Formula	Space group	Theory	Magnetic moment per atom [Bohr magnetons per atom]
Fe15Pt	Pm-3m	r²SCAN	2.54
Ba4 Ga1 O8 Sb1	Cmmm	r²SCAN	0.00
Ag1 Ba1 La1 S3	Pnma	r²SCAN+rVV10	0.00
Hf5 Si3	P6$_{3}$/mcm	r²SCAN	0.00
Al1 Ga1 Te4 Zn1	I$\bar{4}$	r²SCAN	0.00
BaCu4VO(PO4)4	P4212	r²SCAN+U+rVV10	0.00
Cu1 Ga3 P2 Se2	P$\bar{4}$m2	r²SCAN	0.00
Sc2CoP	Amm2	r²SCAN	0.00
C6 N4 O1	P2$_{1}$/c	r²SCAN+D4	0.00
Ba1 Hg2 Na5	Immm	r²SCAN	0.00
Li1 O3 Sc2	Cmmm	r²SCAN	0.00
Sr2PtAgSn2	Pmc21	r²SCAN	0.00